Calculated properties

CrWN2 (Pmm2), -0.8% biaxial strain in the (001) plane by MACE-MPA-0 (machine-learned potential) -> volume 9.0 Å³ per atom
SrMoO3 (Imma), +1.5% uniaxial strain along [001] by PBEsol+DMFT -> calculated band gap 0.00 eV
rhombohedral zirconium molybdenum chromium carbide Zr₂Mo₂CrC₅ (R3m), +1% uniaxial deformation along [0001] by DFT-r2SCAN -> calculated band gap 0.00 eV
Li2SiSeO6 (R3), on the lattice of Li2SiTeO6 by PET-OMat-S (machine-learned potential) -> shear modulus (Hill average) 39.64 GPa, Young's modulus (Hill average) 97.55 GPa, elastic constant C11 254.7 GPa, elastic constant C12 64.51 GPa, elastic constant C13 -7.09 GPa, elastic constant C33 69.12 GPa
orthorhombic B₆NP₅ (Pmm2), under biaxial strain of -1.5% in the (001) plane by r2SCAN+D4 (remark: doubtful) -> mean electron effective mass 0.36 electron masses
rhombohedral Sr-Rh-Ag compound Sr₄RhAg₃ (R3̄m) by PET-OMat-S (machine-learned potential) -> formation energy -0.25 eV per atom
cubic Al (Pm3̄n) by EAM (force field) -> bulk modulus 108 GPa [measured: Al (Fm-3m): bulk modulus = 72.2 GPa (isothermal)]
monoclinic Y₆As₂SbBi₃ (C2/m), at 3 GPa by DFT-r2SCAN -> longest distance from Sb to its first shell of neighbours 3.049 Å, change in volume -4.154 %
tetragonal Ag-Cd-In compound Ag₆CdIn (P4/mmm) by DFT-HSE06 (remark: doubtful: the cells may differ in a second way, such as a distortion that only some of them made, so their differences needn't come from the stated change) -> lowest optical phonon at the zone centre (negative if imaginary) 75.46 cm⁻¹
orthorhombic Sr-Pd-Au compound Sr₄PdAu₃ (Pmm2) by MACE-MPA-0 (machine-learned potential) -> volume 29.8 Å³ per atom
orthorhombic HgZnSeTe (Pmn2₁) by DFT-r2SCAN -> lattice constant a 4.299 Å, lattice constant b 8.750 Å, lattice constant c 6.075 Å, density 6.868 g/cm³, mean distance to the nearest neighbour 2.570 Å
trigonal lead bismuth oxide PbBi₂O₆ (P3̄1m) by MACE-MPA-0 (machine-learned potential) -> lowest optical phonon at the zone centre (negative if imaginary) 56.68 cm⁻¹
Zr2Ti4GeAs2 (Amm2), +1% biaxial strain in the (001) plane by DFT-PBEsol (remark: doubtful: the average over energy may be far from the value at the Fermi level itself, and can even change the other way) -> density of states within about 0.2 eV of the Fermi level 0.522 states/eV per atom
hexagonal manganese silicide Mn₅Si₃ (P6₃/mcm), under biaxial strain of -1% in the (0001) plane by revTPSS (remark: doubtful: the average over energy may be far from the value at the Fermi level itself, and can even change the other way) -> density of states within about 0.4 eV of the Fermi level 1.055 states/eV per atom
cubic Fe-Al compound Fe₇Al (Fm3̄m) by optB86b-vdW -> formation energy 0.00 eV per atom
trigonal Zr-Co-In compound Zr₃Co₈In (P3m1), spin-restricted by DFT-r2SCAN -> density of states within about 0.4 eV of the Fermi level 1.275 states/eV per atom, energy relative to the ferromagnetic start 190.6 meV per Co atom